First-principles data

Crystal  Case  Functional  Remark  Ti-F distance at the transition state (a bond that the reaction forms) [Å]  N-H distance at the transition state (a bond that the reaction forms) [Å]  Scissile F–H bond length in the transition structure [Å]  Scissile Ti–N bond length in the transition structure [Å]
β-Si3N4(0001) with 6.0 NH2 and 6.0 NH per nm²  etch step (*N)2(*NH)Ti(NH2) + HF(g) → (*N)2(*NH)TiF + NH3(g) (HF replacing NH2; Ti in place of the reacting Si atom), 1.50 nm² cell  r2SCAN+rVV10  the saddle covers only a later part of the step  1.92  1.02  2.08  2.51